First-principles data

Al4As2NaPd (space group R-3m) by r2SCAN meta-GGA → shear modulus 36 GPa, Young's modulus 89 GPa
BiInPb3(001) surface (space group Cm) by r2SCAN+rVV10 → surface energy 0.48 J/m2
Mg3N5TiW (space group Cm) by r2SCAN, from the optical spectrum → plasma energy of the free electrons 2.62 eV
O8Sn3Zr (space group P2/m) by r2SCAN meta-GGA → volume 12.3 Å³/atom
Mg2ZnF6 (space group Cmmm) by r2SCAN meta-GGA → net moment 0.00 μB/atom
LiVRuSi (space group P4/nmm) by HSE06 hybrid DFT → calculated band gap 0.11 eV
Al2GeSb4Zn (space group Pmn21) by r2SCAN+rVV10 → net moment 0.00 μB/atom
CdMo5O32TaY9 (space group P2) by DFT (PBEsol) → density 5.83 g/cm³, energy above competing phases 19 meV/atom
CuO2Pt (space group Pmna), temperature: 300, mass of: Pt, mass: 106.4 by Boltzmann equation in PET-MAD, on a structure that the potential relaxed and DFT didn't, with Pt's mass set to 106.4 → mean lattice thermal conductivity at 300 K by the Boltzmann equation in a learned potential, with one element's mass changed 26.06 W/(m K), lattice thermal conductivity in its best direction at 300 K by the Boltzmann equation in a learned potential, with one element's mass changed 30.47 W/(m K), lattice thermal conductivity in its worst direction at 300 K by the Boltzmann equation in a learned potential, with one element's mass changed 21.88 W/(m K), ratio of the best direction's lattice thermal conductivity to the worst's at 300 K by the Boltzmann equation in a learned potential, with one element's mass changed 1.39, mean lattice thermal conductivity with one isotope of each element at 300 K by the Boltzmann equation in a learned potential, with one element's mass changed 26.48 W/(m K), mean width of the phonons, as a share of their frequency, at 300 K by the Boltzmann equation in a learned potential, with one element's mass changed 1.05 %
Au3Bi2Lu3Sb2 (space group I213) by r2SCAN+rVV10 → energy of formation -0.71 eV/atom
Cd2O8Pb3 (space group P63mc) by r2SCANh → calculated band gap 1.13 eV
AgCu3Na2O6 (space group C2/m), temperature: 300 by Boltzmann equation in r2SCAN+U → mean lattice thermal conductivity at 300 K by the Boltzmann equation in r2SCAN+U 10.27 W/(m K), lattice thermal conductivity in r2SCAN+U at 300 K in the worst direction 2.28 W/(m K), ratio of the lattice thermal conductivity in r2SCAN+U at 300 K in the best direction to that in the worst 11.3, mean width of the phonons, as a share of their frequency, in r2SCAN+U at 300 K 2.2 %, share of the lattice thermal conductivity that is tunnelling between modes at 300 K by the Boltzmann equation in r2SCAN+U 3.67 %
AsBiIn2K2 (space group P4/nmm) by r2SCAN+rVV10 → width of the hyperbolic range of photon energy 0.51 eV, chroma C* 6, lightness L* 72, redness a* -1, yellowness b* 5, least plasma energy over polarisations 0.60 eV
Be2N3V (space group Cc) by an optimally tuned hybrid → calculated band gap 2.68 eV
Mg2ZnV2O8 (space group P21) by HSE06 hybrid DFT → lattice thermal conductivity along a at 300 K by the Boltzmann equation in HSE06 2.15 W/(m K), lattice thermal conductivity along b at 300 K by the Boltzmann equation in HSE06 1.74 W/(m K), lattice thermal conductivity along c at 300 K by the Boltzmann equation in HSE06 2.96 W/(m K), free path beyond which half of the heat is carried at 300 K by the Boltzmann equation in HSE06 14.2 nm, mean lattice thermal conductivity with one isotope of each element at 300 K by the Boltzmann equation in HSE06 2.30 W/(m K), share of the heat-carrying phonons' scattering that is by four-phonon collisions at 300 K by the Boltzmann equation in HSE06 10.0 %
Al7GeRe4 (space group P4mm) by r2SCAN meta-GGA → net moment 0.19 μB/atom
BeSb2Si (space group I-42d) by HSE06 hybrid DFT → calculated band gap 0.92 eV
Cs2SnTe6Zn3(10-1) surface (space group C2/c) by r2SCAN+rVV10 (remark: perhaps lowered by a distortion) → surface energy 0.35 J/m2
K2MgSb (space group P4/nmm) by DFT (PBEsol) → density 2.32 g/cm³, energy above competing phases 34 meV/atom, states at Fermi level 0.32 per eV per atom
CaO3Pt (space group Cmcm), temperature: 300 by Boltzmann equation in PET-MAD, on a structure that the potential relaxed and DFT didn't → mean lattice thermal conductivity at 300 K by the Boltzmann equation in a learned potential 28.68 W/(m K), mean lattice thermal conductivity with one isotope of each element at 300 K by the Boltzmann equation in a learned potential 29.13 W/(m K), mean width of the phonons, as a share of their frequency, at 300 K by the Boltzmann equation in a learned potential 0.70 %, share of the lattice thermal conductivity that is tunnelling between modes at 300 K by the Boltzmann equation in a learned potential 0.58 %, share of the heat-carrying phonons' scattering that is by four-phonon collisions at 300 K by the Boltzmann equation in a learned potential 4.9 %, free path beyond which half of the heat is carried at 300 K by the Boltzmann equation in a learned potential 50.2 nm
InGa2AlSb4 (space group I-42m), temperature: 300 by Boltzmann equation in r2SCAN+rVV10 → mean lattice thermal conductivity at 300 K by the Boltzmann equation in r2SCAN 17.35 W/(m K), lattice thermal conductivity in its worst direction at 300 K by the Boltzmann equation in r2SCAN 15.58 W/(m K), ratio of the best direction's lattice thermal conductivity to the worst's at 300 K by the Boltzmann equation in r2SCAN 1.17, mean width of the phonons, as a share of their frequency, at 300 K by the Boltzmann equation in r2SCAN 0.57 %, share of the lattice thermal conductivity that is tunnelling between modes at 300 K by the Boltzmann equation in r2SCAN 0.58 %
BeN4Si2Zn (space group I-4) by r2SCAN meta-GGA → bulk modulus 225 GPa
InRe3Y2 (space group R-3m) by revTPSS → energy of formation -0.10 eV/atom
tetragonal SiS2 (space group I-42d) by r2SCAN meta-GGA → net moment 0.00 μB/atom
ordered Ga0.2Al0.8 (space group P-3m1) by r2SCAN meta-GGA → bulk modulus 86 GPa
titanium(IV) oxide(011) surface (space group Pbcn) by r2SCAN meta-GGA → surface energy 1.08 J/m2; vs experimental value: TiO2 (rutile, P42/mnm): mean surface energy 2.2 J/m² (calorimetry)
Rb2S3Sn2 (space group I213) by HSE06 hybrid DFT → calculated band gap 1.61 eV
BiCs3SbY (space group Pbcm) by HSE06 hybrid DFT → calculated band gap 1.08 eV
Nd6O26Sr21 (space group I4/mmm) by r2SCAN meta-GGA → least plasma energy over polarisations 2.12 eV, ratio of the second-greatest to the greatest of the three principal plasma energies 1, share of sunlight that a flat surface absorbs 59 %, transmittance of daylight through a film 200 nm thick 10 %, plasmonic quality −ε1/ε2 at 555 nm 0.00, reflectance at 555 nm 8 %
FKNbO2 (space group P4/mmm) by r2SCAN meta-GGA → density 4.45 g/cm³, energy above competing phases 126 meV/atom, cohesive energy 5.53 eV/atom, states at Fermi level 0.15 per eV per atom; vs experimental value: FKNbO2 (cubic perovskite, Pm-3m): density 4.67 g/cm³ (X-ray density)
Hg3Cd5As4Br4 (space group P2/m) by r2SCAN+rVV10 → hole mass in the heaviest direction 1.77 mₑ, holes' distance to the next band at their edge 0.34 eV
HfK2O3 (space group Pmc21) by r2SCAN0 → volume 19.4 Å³/atom